Computed values

wolframite indium orthoniobate, Ir incorporated on the Nb sublattice (IrNb), 1 in every 4 substituted | r2SCAN+D3(BJ)-ATM | net spin moment of the cell 2 μB | largest spin moment on one atom 0.922 μB
Cd4SSe3 (space group P3m1), Ga incorporated on the Cd sublattice (GaCd) (site 3 of 8), 1 in every 24 substituted | vdW-DF-cx (remark: doubtful) | net spin moment of the cell 0.332 μB | largest spin moment on one atom 0.057 μB
Ga4Al3P3As4 (space group R3m), neutral P self-interstitial (P_i), 42 atoms per supercell | r2SCAN+rVV10 (remark: doubtful) | net spin moment of the cell 0.333 μB | largest spin moment on one atom 0.048 μB
Cu2InO4 (space group I41/a), neutral He interstitial, 28-atom cell | HSE12s | net spin moment of the cell 4 μB | largest spin moment on one atom 0.770 μB
KICl2 (space group R-3m), neutral I interstitial, 28-atom cell | DFT (r2SCAN) | net spin moment of the cell 1 μB | largest spin moment on one atom 0.491 μB
TiAl2Cl8 (space group C2/c), Nb substituting for Ti, 1 in 4 | optPBE-vdW | net spin moment of the cell 9.001 μB | largest spin moment on one atom 2.096 μB
Ag2CdGeS4 (space group Pmn2_1), Be incorporated on the Ge sublattice (BeGe), 1 in every 4 substituted | hybrid DFT (HSE06) (remark: doubtful) | net spin moment of the cell 1.996 μB
CdZn5S4Se2 (space group Pm), Bi substituting for Se (site 1 of 2), 1 in 4 | DFT (r2SCAN) (remark: doubtful) | net spin moment of the cell 0.111 μB | largest spin moment on one atom 0.029 μB
AgCu2PS4 (space group Pmn21), Mn substituting for P, 1 in 4 | optB88-vdW | net spin moment of the cell 2 μB | largest spin moment on one atom 2.023 μB
TiTaNb2Co8 (space group P-4m2), W substituting for Nb, 1 in 4 | MS0 (remark: doubtful) | net spin moment of the cell 21.1 μB
Ta2NbVN4 (space group P-6m2), Mn incorporated on the vanadium sublattice (Mn_V), 1 in every 4 substituted | DFT (PBEsol) (remark: doubtful: the moment doesn't fit the electron count, so bands are partly filled on this k-mesh) | net spin moment of the cell 1.875 μB | largest spin moment on one atom 2.458 μB
Zn3Ta2O8 (space group C2/c), Bi substituting for Zn (site 1 of 2), 1 in 6 | DFT-LDA | net spin moment of the cell 0.922 μB | largest spin moment on one atom 0.433 μB
gamma-indium(II) selenide, Nb incorporated on the In sublattice (NbIn) (site 2 of 2), 1 in every 14 substituted | rVV10 | net spin moment of the cell 2 μB | largest spin moment on one atom 1.180 μB
FePt6Pd (space group P4/mmm), neutral vacancy on the Pd sublattice (VPd), 32 atoms per supercell | DFT (PBEsol) (remark: doubtful) | net spin moment of the cell 17.52 μB
MnNiSTe (space group R3m), neutral vacancy on the Te sublattice (VTe), 28 atoms per supercell | hybrid DFT (HSE06) (remark: doubtful) | net spin moment of the cell 21.09 μB | largest spin moment on one atom 4.341 μB
In2GaPSb2 (space group P3m1), neutral Ga-on-P antisite, 24-atom cell | mBEEF (remark: doubtful: the moment doesn't fit the electron count, so bands are partly filled on this k-mesh) | net spin moment of the cell 0.552 μB | largest spin moment on one atom 0.054 μB